Computed values

crystal, space group, theory, lowest optical phonon frequency at Γ (imaginary shown as negative) [cm^-1]
rhombohedral HgInAsSe, R3m, PET-OMat-S (machine-learned potential), 28.27